Simulation summary

r²SCAN+rVV10 predicts that polar orthorhombic (Pca21) Hf0.5Zr0.5O2 with Ba on 3.12% of the cation sites and compensating vacancies on 1.56% of the O sites ((001) film at +2% biaxial strain, one quasi-random Zr16Hf15BaO63 cell) has a mean Born effective charge of Ba of 2.83 e, a mean Born effective charge of Hf of 5.23 e, a mean Born effective charge of Zr of 5.29 e and a mean Born effective charge of O of -2.64 e.
HSE06 on r²SCAN geometries gives an O atom (bonded to 4 In; 3.05 Å from the defect) at an O vacancy holding two H (charge +2; as one H on metal and a hydroxyl; the missing O was bonded to 4 In; nearest metals In at 2.1 Å, In at 2.5 Å, In at 2.8 Å, In at 2.9 Å and In at 3.5 Å) in In$_2$O$_3$ in the amorphous state (remark: such values missed their lab check; a learned potential made the glass) a quadrupole coupling C_Q of ¹⁷O of 1.70 MHz.
r²SCAN on r²SCAN+rVV10 geometries predicts that one H2O molecule in low-k organosilicate glass (SiCOH) with a 2:3 CH3:Si ratio (Si$_{27}$C$_{18}$O$_{45}$H$_{54}$ supercell) (one amorphous cell, at the diffusion path's bottleneck, nearest atom 2.19 Å from its center in the gas-free matrix, minimum penetrant–matrix distance H–H 2.23 Å) (remark: not checked against measurements; the glass is a bond-switching model; a lower path may be missing; the top is approximate, as no saddle converged) has a barrier to permeation (highest point of the easiest path through the glass, relative to the free gas) of -0.11 eV and a barrier to diffusion (highest point of the easiest path through the glass, relative to the lowest site) of 0.22 eV.
r²SCAN-D4/SMD//B3LYP-D4 with no outer waters and a literature proton hydration energy gives H⁺ release from [Co(NH$_3$)$_3$(H$_2$O)$_3$]³⁺ to form [Co(NH$_3$)$_3$(OH)(H$_2$O)$_2$]²⁺ in aqueous solution (remark: the same calculation in ωB97M-V/SMD missed its lab check; the method's mean absolute error on like measurements is 4.0 log units; a species may have a lower form) a pKa at 25 °C of -0.8.